{"formula": "Sc3SiSe2", "sg": "C2/c, No. 15", "xc": "r2SCAN+SOC", "remark": "doubtful: it includes the strain energy of another functional's geometry", "ΔEf [eV atom⁻¹]": -1.56}
{"formula": "chalcopyrite AgGaS2", "sg": "I-42d", "case": "Zn substituting for Ag, 12.5% Zn", "xc": "r2SCAN", "unit-cell edge length a [angstrom]": 5.716, "unit-cell parameter c [angstrom]": 10.54, "⟨d⟩ from the doped site to its 4 NNs [angstrom]": 2.402, "relative change in volume per atom [%]": 0.200}
{"formula": "Re4YSi2", "sg": "P42/mnm, No. 136", "case": "(001) slab, thickness t = 10.3 Å", "xc": "PBEsol", "density of states within about 0.2 eV of the Fermi energy [states/eV per atom]": 0.541}
{"formula": "InAuSb", "sg": "P3m1, No. 156", "xc": "SOGGA", "remark": "doubtful: it includes the strain energy of another functional's geometry", "ΔEf [eV atom⁻¹]": -0.05}
{"formula": "SnGaAu2La", "sg": "P4/nmm, No. 129", "xc": "r2SCAN+SOC", "V/N [Å3/atom]": 22.4}
{"formula": "CuPt5", "sg": "P4/mmm, No. 123", "case": "(110) slab, thickness t = 3.9 Å", "xc": "PBEsol", "remark": "doubtful", "density of states within about 0.2 eV of the Fermi energy [states/eV per atom]": 1.541}
{"formula": "ZrKSe2F", "sg": "P21/m, No. 11", "xc": "HISS", "calculated E_gap [eV]": 2.33}
{"formula": "Cr6TiP4", "sg": "P-6m2, No. 187", "case": "neutral H at an interstitial site, 33-atom supercell", "xc": "PBEsol", "greatest distance moved by any host atom [angstrom]": 0.041}
{"formula": "RbKZn2P2", "sg": "P-3m1", "xc": "MACE-MPA-0+D3(BJ) (machine-learned potential)", "minimum optical phonon frequency ω_min at the Γ point (imaginary modes negative) [1/cm]": 53.34}
{"formula": "GaAlAu2S4", "sg": "I222, No. 23", "xc": "revTPSS", "remark": "doubtful: it includes the strain energy of another functional's geometry", "mixing energy relative to AuAlS2 and AuGaS2 in the Ibam structure [meV per atom]": 1.438}
{"formula": "gallium(II) iodide (GaI2)", "sg": "C2, No. 5", "case": "(100) slab, thickness t = 8.2 Å", "xc": "HSE06", "γ_surf [J m⁻²]": 0.02}
{"formula": "double perovskite OsCuSr2O6", "case": "(100) slab, thickness t = 5.3 Å", "xc": "HSE06", "calculated E_gap [eV]": 1.60}
{"formula": "La2MgSi2", "sg": "P4/mbm, No. 127", "case": "Ce at the La position, substitution level 1/12", "xc": "rVV10+SOC", "density of states within about 0.4 eV of the Fermi energy [states/eV per atom]": 0.726, "total spin moment per cell [Bohr magnetons]": 0.004, "maximum local spin moment [Bohr magnetons]": 0.006}
{"formula": "ZnHgO2", "sg": "R-3m, No. 166", "case": "(11-20) slab, thickness t = 8.0 Å", "xc": "r2SCAN+D4", "E_vac − E_CBM [eV]": 4.17}
{"formula": "Au3Nb13", "sg": "Pmmm, No. 47", "case": "neutral Au antisite on the Nb site (site 3 of 6), 32-atom supercell, Nb-rich conditions", "xc": "r2SCAN+rVV10", "energy of formation [eV]": 0.79}
{"formula": "AlCrSe3", "sg": "P21/m, No. 11", "case": "2D sheet, 1L nanosheet", "xc": "HSE06", "mh* (harmonic average over directions) [mₑ]": 0.429, "maximum local spin moment [Bohr magnetons]": 3.142}